First-principles data

1. Al7BN8 (space group Cm), interstitial Zn, an ordered alloy: DFT-HSE06 (remark: a lower state may be missing; the guest may have taken a host atom's site; the host's gap may be too narrow; this method missed its lab check) (+/0) thermodynamic transition level above the valence band edge 3.12 eV, (+/0) thermodynamic transition level below the conduction band edge 1.93 eV
2. Se-site Cl in free-standing InSe single layer: DFT-HSE06 (remark: such values missed their lab check) (+/−) thermodynamic transition level above the valence band edge 1.90 eV, (+/−) thermodynamic transition level below the conduction band edge 0.36 eV, (+1/-1) charge transition level relative to the vacuum level -4.53 eV
3. diamond-cubic Ge, substitutional silver (Ag(Ge)), minimum-energy configuration at every charge state: DD-r2SCAN (remark: the spin is unsure) (0/−) thermodynamic transition level above the valence band edge 0.29 eV, ∂(ε(0/-1) − E_VBM)/∂P -4 meV/GPa, pressure coefficient of the (0/-1) transition level relative to the conduction band, as depth below the CBM 53 meV/GPa [experimental value: Ge (Fd-3m): defect level above the valence band 0.57 eV (for Ag, acceptor)]
4. interstitial Ir in amorphous SrTiO₃, lowest-energy site per supercell, averaged over supercells: DFT-r2SCAN (remark: not checked against measurements; a learned potential made the glass) (3+/2+) thermodynamic transition level above the valence band edge 1.48 eV, (2+/+) thermodynamic transition level above the valence band edge 1.61 eV, (+/−) thermodynamic transition level above the valence band edge 2.54 eV
5. alpha-Al2O3 (space group R-3c), Ga on Al's site next to interstitial H, net spin 0 μB at charge -1 and 1 μB at charge -2: DFT-HSE06 (−/2−) thermodynamic transition level above the valence band edge 7.85 eV, (−/2−) thermodynamic transition level below the conduction band edge 0.27 eV
6. ordered AlSb₀.₅As₀.₅ (space group P4̄m2, no. 115), fluorine-for-antimony substitution (F(Sb)), alloy with an ordered atomic arrangement: DD-RSH-CAM (remark: a charge may not be stable; spin-orbit coupling matters here, and is left out) (2+/0) thermodynamic transition level above the valence band edge 0.25 eV, (2+/0) thermodynamic transition level below the conduction band edge 1.18 eV
7. diamond cubic Si, silicon–gold defect pair (Siᵢ–Au(Si)), spin state with total moment 1 μB for defect charge 0 and 0 μB for defect charge -1, metastable form of the defect at charge -1: HISS (remark: it has rearranged away from the named sites; one charge is never the lowest (negative U); this method missed its lab check) (0/−) thermodynamic transition level above the valence band edge 1.42 eV, (0/−) thermodynamic transition level below the conduction band edge 0.01 eV
8. beta-Si₃N₄ (space group P6₃/m, no. 176), hydrogen–magnesium defect pair (Hᵢ–Mg(Si)), spin state with total moment 1 μB for defect charge 0 and 0 μB for defect charge -1, metastable form of the defect at charge -1: DD-r2SCAN (0/−) thermodynamic transition level above the valence band edge 1.45 eV, (0/−) thermodynamic transition level below the conduction band edge 5.50 eV
9. wurtzite AlN (space group P6₃mc, no. 186), vacancy–zinc defect pair (v(N)–Zn(Al)), total spin moment of 0 μB in the 0 charge state and 1 μB in the -1 charge state: DD-r2SCAN (0/−) thermodynamic transition level above the valence band edge 5.38 eV, (0/−) thermodynamic transition level below the conduction band edge 1.27 eV
10. GaAlSb2 (space group P-4m2), Pd on Al's site, an ordered alloy: DFT-HSE06 (remark: spin-orbit coupling matters here, and is left out; may be too deep; less sure for a partly filled d or f shell; a charge may not be stable) (−/2−) thermodynamic transition level above the valence band edge 0.83 eV, (−/2−) thermodynamic transition level below the conduction band edge 0.26 eV
11. C-type La₂O₃, gold interstitial (Auᵢ): r2SCAN with HSE06 band edges (remark: a lower state may be missing; spin-orbit coupling matters here, and is left out; less sure for a partly filled d or f shell; r2SCAN misplaces the host's 4f levels; the carriers may be the host's own; the host's gap may be too narrow; the guest may have taken a host atom's site) (+/−) thermodynamic transition level above the valence band edge 2.97 eV, (+/−) thermodynamic transition level below the conduction band edge 1.95 eV
12. ordered In₀.₅Al₀.₅P (space group P4̄m2, no. 115), ruthenium interstitial (Ruᵢ): r2SCAN with HSE06 band edges (remark: a lower state may be missing; less sure for a partly filled d or f shell; a charge may not be stable) (0/−) thermodynamic transition level above the valence band edge 1.80 eV, (0/−) thermodynamic transition level below the conduction band edge 0.47 eV, (−/2−) thermodynamic transition level above the valence band edge 1.98 eV, (−/2−) thermodynamic transition level below the conduction band edge 0.28 eV
13. an adatom of F on free-standing monolayer WS2 (2H) under 2% biaxial tension: DFT-HSE06 (remark: such values missed their lab check) (+/0) thermodynamic transition level above the valence band edge 0.62 eV, (+/0) thermodynamic transition level below the conduction band edge 1.25 eV, (+1/0) charge transition level relative to the vacuum level -5.40 eV, (0/−) thermodynamic transition level above the valence band edge 1.19 eV, (0/−) thermodynamic transition level below the conduction band edge 0.69 eV, (0/-1) charge transition level relative to the vacuum level -4.84 eV
14. monoclinic HfO2 (space group P21/c), Ca on Hf's site next to interstitial F, net spin 0 μB at charge -1 and 1 μB at charge -2: DFT-HSE06 (remark: the same atoms are lower as another defect; it has rearranged away from the named sites; one charge is never the lowest (negative U)) (−/2−) thermodynamic transition level above the valence band edge 2.67 eV, (−/2−) thermodynamic transition level below the conduction band edge 3.05 eV
15. monoclinic ZrO₂ (space group P2₁/c, no. 14), technetium-for-zirconium substitution (Tc(Zr)), total spin moment of 1 μB in the -4 charge state and 0 μB in the -5 charge state: DD-r2SCAN (remark: one charge is never the lowest (negative U)) (4−/5−) thermodynamic transition level above the valence band edge 5.31 eV, (4−/5−) thermodynamic transition level below the conduction band edge 0.70 eV
16. ZrSiO4 (space group I41/amd), interstitial As: DD-RSH-CAM (remark: a lower state may be missing; this method missed its lab check) (3+/+) thermodynamic transition level above the valence band edge 5.00 eV, (3+/+) thermodynamic transition level below the conduction band edge 2.99 eV, (+/−) thermodynamic transition level above the valence band edge 5.05 eV, (+/−) thermodynamic transition level below the conduction band edge 2.95 eV, (−/3−) thermodynamic transition level above the valence band edge 6.24 eV, (−/3−) thermodynamic transition level below the conduction band edge 1.76 eV
17. interstitial Au in amorphous Si₃N₄, lowest-energy site per supercell, averaged over supercells: DFT-r2SCAN (remark: not checked against measurements; a learned potential made the glass; the guest binds to a flaw of the glass in some cells; charge or spin leaves the guest in some cells; inside a band) (2+/+) thermodynamic transition level above the valence band edge -0.24 eV
18. ordered Mg₀.₇₅Cd₀.₂₅Te (space group P4̄3m, no. 215), tin-for-tellurium substitution (Sn(Te)), alloy with an ordered atomic arrangement: G₀W₀@r2SCAN + r2SCAN+rVV10 relaxation energies (remark: spin-orbit coupling matters here, and is left out; an unsure finite-size correction; the host's gap may be too narrow; not converged with the cell's size; not checked against measurements) (4+/2+) thermodynamic transition level above the valence band edge 0.63 eV
19. C (space group Fd3̄m, no. 227), substitutional yttrium (Y(C)), total spin moment of 1 μB in the +2 charge state and 0 μB in the +1 charge state: DFT-r2SCAN (remark: may be a broken-symmetry spin state; the spin is unsure; one charge would lose its carrier to a band; this method missed its lab check) (2+/+) thermodynamic transition level above the valence band edge -0.21 eV, (2+/+) thermodynamic transition level below the conduction band edge 4.56 eV
20. ZB GaAs, gallium–boron defect pair (Ga(As)–B(Ga)), minimum-energy configuration at every charge state: DFT-HSE06 (remark: the spin is unsure) (0/−) thermodynamic transition level above the valence band edge 0.56 eV, ∂(ε(0/-1) − E_VBM)/∂P -31 meV/GPa, pressure coefficient of the (0/-1) transition level relative to the conduction band, as depth below the CBM 148 meV/GPa
21. rock-salt PbS, Er on Pb's site: DD-RSH-CAM + a hydrogenic model with r2SCAN's band mass (remark: spin-orbit coupling matters here, and is left out; this method missed its lab check; 4f levels left out) (+/0) thermodynamic transition level above the valence band edge 0.59 eV, (+/0) thermodynamic transition level below the conduction band edge 0.00 eV
22. beta-Ga2O3 (space group C2/m), Ti on Ga's site next to Zn on Ga's site, in its lowest form at each charge: DFT-r2SCAN (remark: its two charges lie on unlike sites or axes; one charge would lose its carrier to a band; not checked against measurements) (0/−) thermodynamic transition level above the valence band edge 3.48 eV, ∂(ε(0/-1) − E_VBM)/∂P 11 meV/GPa, pressure coefficient of the (0/-1) transition level relative to the conduction band, as depth below the CBM 34 meV/GPa
23. zinc-blende GaP (space group F4̄3m, no. 216), platinum-for-gallium substitution (Pt(Ga)), total spin moment of 1 μB in the -2 charge state and 0 μB in the -3 charge state: DFT-HSE06 (2−/3−) thermodynamic transition level above the valence band edge 2.07 eV, (2−/3−) thermodynamic transition level below the conduction band edge 0.18 eV
24. CdI2-type HfS₂, silver-for-hafnium substitution (Ag(Hf)): DFT-HSE06 (remark: less sure for a partly filled d or f shell; a lower state may be missing) (−/2−) thermodynamic transition level above the valence band edge 0.91 eV, (−/2−) thermodynamic transition level below the conduction band edge 0.96 eV, (2−/3−) thermodynamic transition level above the valence band edge 1.53 eV, (2−/3−) thermodynamic transition level below the conduction band edge 0.33 eV